Simulation summary

CsRbGe$_2$Cl$_6$ (space group Pm, No. 6) was studied in DFT-PBEsol (remark: without LO-TO splitting), where its top zone-centre optical mode equals 314 cm⁻¹. Within SevenNet-l3i5 (machine-learned potential), LiLaTa$_2$O$_6$ (space group P4/mmm, No. 123) is found to have a compression modulus of 188 GPa.